Calculated properties

Ga$_{3}$Al$_{5}$O$_{12}$ (gallium aluminum oxide) (space group No. 146), lithium interstitial
functional: r2SCAN, against HSE06's band edges
donor level below the CBM: 0.27 eV
depth ΔE of the deepest defect level from the closer of E$_{c}$ and E$_{v}$: 0.27 eV